{"compound": "the gas-phase dissociative electron attachment e⁻ + Mo(CO)2(NH3) → Mo(CO)(NH3)⁻ + CO", "method": "PBE0-D3(BJ)//ωB97X-D3(BJ)", "remark": "not checked against measurements; a ground state's spin is unsure", "thermochemical threshold energy at 0 K [eV]": 1.39}
{"compound": "reaction of adsorbed NH₃ with adsorbed I to give adsorbed NH₂ and HI on the Si-terminated hexagonal MoSi₂(101̄1) surface", "method": "harmonic transition-state theory on optB88-vdW//rev-vdW-DF2", "remark": "the same calculation in rev-vdW-DF2 missed its lab check on barriers", "log10 of the backward rate constant in s⁻¹ (300 °C, per site at unit coverages)": 7.3}
{"compound": "SiF₂(CH₃)₂(ads) on W(110)", "method": "detailed balance with unit sticking on optB88-vdW//rev-vdW-DF2", "remark": "the same calculation in rev-vdW-DF2 missed its lab check on binding energies", "log10 of the desorption rate constant in s⁻¹ (200 °C)": 11.0, "log10 of the desorption rate constant in s⁻¹ (300 °C)": 11.8, "log10 of the desorption rate constant in s⁻¹ (400 °C)": 12.3}
{"compound": "monoclinic ZrO2", "space_group": "P21/c", "system": "S on O's site, on the O site with 3 Zr neighbours at a mean 2.09 Å, net spin 1 μB at charge +5 and 0 μB at charge +4, in a metastable form at charge +4", "method": "DD-r²SCAN", "remark": "it has rearranged away from the named sites; one charge is never the lowest (negative U); an unsure charge correction; the host also self-traps holes; such barriers missed their lab check, and real ones can be far lower", "classical capture barrier from the configuration-coordinate curves (hole capture at charge +4) [eV]": 0.01, "Marcus capture barrier (hole capture at charge +4) [eV]": 0.02}
{"compound": "Hdmap adsorbed on Cu(111)", "system": "Hdmap: 1-dimethylamino-2-propanol", "method": "detailed balance with unit sticking on r²SCAN+rVV10//rev-vdW-DF2", "remark": "the same calculation in rev-vdW-DF2 missed its lab check on binding energies", "log10 of the desorption rate constant in s⁻¹ (200 °C)": 6.5, "log10 of the desorption rate constant in s⁻¹ (300 °C)": 8.4, "log10 of the desorption rate constant in s⁻¹ (400 °C)": 9.6}
{"compound": "clean Ru(0001)", "system": "reaction C5H7O2* + NH3 → Hacac + NH2* at a full inhibitor layer of acetylacetone (enol) (bound by Hacac → C5H7O2* + ½ H2; 2.5 per nm²), A = 1.57 nm² per cell", "method": "rev-vdW-DF2//r²SCAN+rVV10", "remark": "r2SCAN+rVV10 missed its lab check on layers' densities and losses", "reaction energy (from the separated reactants to the adsorbed products) [eV]": 0.00, "reaction energy (from the separated reactants to the separated products) [eV]": 0.85, "reaction energy (from the separated reactants to the separated products, with the surface annealed) [eV]": 0.74, "desorption energy of the gaseous product [eV]": 0.86}
{"compound": "gas-phase dissociation RhH(chd) → Rh(chd) + H", "system": "chd: 1,3-cyclohexadiene", "method": "ωB97M-V//ωB97X-D3(BJ)", "remark": "not checked against measurements", "bond dissociation energy at 0 K [eV]": 2.95}
{"compound": "the aqueous oxidation of the Si-Si bond of SiH2(SiH3)-SiH3 (a cluster model of silicon) by Br2", "system": "3 further explicit waters, etchant at 1 mol/L, one-step oxidation", "method": "ωB97M-V/C-PCM//B3LYP-D4", "remark": "this method missed its lab check", "Gibbs energy of the reactant complex relative to the separated reactants (25 °C) [kJ/mol]": 35.3, "Gibbs energy of the transition state relative to the separated reactants (Si-Br forms, Si-O forms, Si-Si breaks and Br-Br breaks, 25 °C) [kJ/mol]": 87.9, "Gibbs energy of the product complex relative to the separated reactants (25 °C) [kJ/mol]": -277.1}
{"compound": "polar orthorhombic (Pca21) ZrO₂ with Y on 6.25% of the cation sites and compensating vacancies on 1.56% of the O sites", "system": "coherently strained (001) film, +1% biaxial, disorder represented by one Zr₃₀Y₂O₆₃ quasirandom cell, single ferroelectric domain, 1-axis long, 3-axis parallel to the fluorite-referenced polarization", "method": "r2SCAN", "remark": "not checked against measurements", "piezoelectric constant d33,f of a clamped film (along its normal) [pm/V]": -4.55}
{"compound": "4H-silicon carbide", "system": "magnesium–hydrogen defect pair (Mg(Si)–Hᵢ), 4H polytype, charge +1, spin 1, on the quasi-cubic site of Si, about Cs symmetry, nucleus: Si with 4 C at 1.86 to 1.88 Å, 1.86 Å from the atom with the most spin, mean of 2 alike", "method": "r²SCAN on HSE06 geometries", "remark": "the isotropic part lacks core polarization", "isotropic ²⁹Si hyperfine coupling a [MHz]": 11.2, "axial ²⁹Si hyperfine coupling b (A∥ = a + 2b) [MHz]": -0.54}
{"compound": "hydroxylated α-cristobalite SiO₂(101) (single silanols, 4.9 OH/nm²)", "system": "C atom (in C6H18N3O3Sn; bonded to 2 H, N and O) of the adsorbed product of the step O-Sn(NMe2)3* + O3 → O-Sn(NMe2)2(NMeCH2-OOOH)* (earlier: Sn(NMe2)4 binds at O-H and loses NMe2 as HNMe2), surface coverage 0.61 nm⁻²", "method": "r²SCAN+rVV10", "remark": "the product may have lower forms", "shortest bond length C-H [Å]": 1.09, "longest bond length C-H [Å]": 1.10, "bond length C-N [Å]": 1.41, "bond length C-O [Å]": 1.46, "height above the adsorbate-free surface's top heavy atom [Å]": 2.7}
{"compound": "lone ruthenium adatom on otherwise adsorbate-free β-Mo₂N(001)", "method": "RPBE", "remark": "the same calculation in r2SCAN+rVV10 missed its lab check on barriers", "hopping diffusion barrier in the easiest direction [eV]": 0.831}
{"compound": "reactant complex of the gas-phase abstraction MoH2Cp2 + NH2 → MoHCp2 + NH3", "system": "S = 1/2", "method": "ωB97M-V//ωB97X-D3(BJ)", "remark": "not checked against measurements", "enthalpy at 298 K relative to the separated reactants [kJ/mol]": -14.4}
{"compound": "gaseous Al(N(CH3)2)2(Me-amd)", "system": "10 Pa in 100 Pa of N2, Me-amd: N,N'-dimethylacetamidinate", "method": "unimolecular rate theory on ωB97M(2)//PBE0-D3(BJ)", "remark": "the same calculation in ωB97M-V missed its lab check on main-group rates", "log10 of the total one-step unimolecular decomposition rate in s⁻¹ (100 °C)": -13.4, "log10 of the total one-step unimolecular decomposition rate in s⁻¹ (200 °C)": -8.1, "log10 of the total one-step unimolecular decomposition rate in s⁻¹ (300 °C)": -4.6, "log10 of the total one-step unimolecular decomposition rate in s⁻¹ (400 °C)": -2.1, "temperature at which the total one-step unimolecular decomposition rate reaches 0.01 s⁻¹ [°C]": 405}
{"compound": "gas-phase dissociation AlMe2(AsH3) → AlMe(AsH3) + CH3", "method": "PBE0-D3(BJ)//ωB97X-D3(BJ)", "remark": "not checked against measurements", "bond dissociation energy at 0 K [eV]": 2.21}
{"compound": "SiH3SiH adsorbed on Sc/Si-terminated ScSi(010) (axes c < a < b)", "method": "rev-vdW-DF2", "shortest bond from adsorbate Si to surface Si [Å]": 2.43, "shortest bond from adsorbate Si to surface Sc [Å]": 2.71, "shortest bond from adsorbate H to surface Sc [Å]": 1.99, "longest Si-H bond length within the adsorbate [Å]": 1.71, "Si-Si bond length within the adsorbate [Å]": 2.37}